Simulation summary

Compound; Space group; Method; Enthalpy of formation [eV atom⁻¹]
ZrSi5Ge6; C2; PET-OMAD-S (machine-learned potential); 0.15